We ran r²SCAN on monoclinic lithium scandium uranium selenide (Li2Sc2USe6) (C2/m, monoclinic) and found that its largest on-site spin moment (sphere-integrated) is 1.98 μB. When SrSiO$_3$ (R$\bar{3}$c, no. 167) is calculated with HSE, the computed min. direct gap is 6.22 eV and the bandgap calculated with spin–orbit coupling (SOC) is 6.19 eV.